Simulation summary

compound & case & theory & remark & result \\
\hline
subsurface interstitial N under the stepped Rh(211) surface & 1.4 N atoms/nm², most stable site up to 2.15 Å deep & BEEF-vdW on rescaled rev-vdW-DF2 geometries & the same calculation in rev-vdW-DF2 missed its lab check on pure metals & energy of absorption per N atom from NH$_3$ gas with release of 3/2 H$_2$ gas (negative if exothermic) 1.55 eV; relative energy vs. surface N 1.24 eV \\
subsurface interstitial C under the Mo(111) surface & 1.9 C atoms/nm², most stable site up to 2.15 Å deep & RPBE on rescaled rev-vdW-DF2 geometries & the same calculation in rev-vdW-DF2 missed its lab check on pure metals & energy change on absorbing C from CH$_4$(g) and releasing 2 H$_2$(g) (negative if energetically favourable) 2.38 eV; relative energy vs. surface C 0.88 eV \\